{"formula": "amorphous InGaZnO4 of low density (5.24 g/cm³)", "case": "O atom (bonded to 2 In, 1 Ga and 1 Zn; 3.45 Å from the defect) at interstitial H (charge -1; as H on metal; nearest metals Zn at 1.7 Å, Zn at 1.8 Å, In at 3.1 Å, In at 3.4 Å and Zn at 3.7 Å)", "xc": "r2SCAN meta-GGA", "remark": "such values missed their lab check; a learned potential made the glass; the structure isn't a minimum in HSE06; usually not the lowest form at this charge; includes a lasting rearrangement of the glass", "¹⁷O NMR quadrupolar coupling parameter C_Q [MHz]": -2.83, "η (EFG)": 0.35}